Simulation summary

Au1 Ir1 Sr4 (101) surface (P4/mmm, tetragonal), 16.9 Å thick by HSE06 -> vacuum work function 2.58 eV